Calculated properties

Cd3HgZnS5 [R3m], (11-20) surface, 4.1 Å film by PBEsol+D3 → conduction band minimum below the vacuum level 3.54 eV
BeZn2SeTe2 [P3m1], (11-20) surface, film thickness 10.2 Å by HISS → conduction band minimum below the vacuum level 3.16 eV
AcTlSe2 [R-3m], (11-20) surface, film thickness 11.3 Å by sX-LDA → conduction band minimum below the vacuum level 2.86 eV
ordered AgAlS0.5Se1.5 [C2], (100) surface, film thickness 10.8 Å by TASK → conduction band minimum below the vacuum level 3.63 eV
RbAuSe [Cmcm], (100) surface, film thickness 10.1 Å by HISS → conduction band minimum below the vacuum level 2.10 eV
SrBi2O6 [P63/mcm], (10-11) surface, film thickness 6.6 Å by EV93 → conduction band minimum below the vacuum level 5.12 eV
ordered CuIn0.5Al0.5Te2 [I-4], (100) surface, film thickness 6.1 Å by HISS+SOC → conduction band minimum below the vacuum level 3.84 eV
Cs2HgF4 [I4/mmm], (001) surface, 21.4 Å film by r²SCAN-L → conduction band minimum below the vacuum level 2.50 eV
lithium hafnium chloride, substitutional Se impurity at the Cl site in a sheet, 1 in every 24 substituted by r2SCAN → conduction band minimum below the vacuum level 6.14 eV
magnesium sesquicarbide [Pnnm], (001) surface, film thickness 3.7 Å by HSE06 → conduction band minimum below the vacuum level 2.00 eV
CsPdBr3 [C2/m], (010) surface, film thickness 5.4 Å by PBEsol → conduction band minimum below the vacuum level 4.54 eV
lanthanum triiodide [Cmcm], ultrathin sheet, 1L by rVV10 → conduction band minimum below the vacuum level 4.01 eV